Calculated properties

amorphous SiO₂ surface bearing 1.4 free OH groups per square nanometer, etch step (*O)2SiF2 + HF(g) + NH3(g) → (*O)SiF3 + *OH + NH3(g) (HF breaking the Si-O back bond, with NH3 as the proton's relay; once the site has reacted with 1 HF), 1.45 nm² slab cell, reaction at the Si with starting bonds of 1.58 and 1.58 Å to F and 1.59 and 1.60 Å to O, of which the 1.60 Å one is cleaved by r²SCAN+rVV10 (remark: not checked against measurements; a better way to the gas may need less; one patch of a glass that a learned potential made; one site of one small amorphous model; the surface is metastable, as it has a lower form) => desorption energy E_des of the volatile product 0.70 eV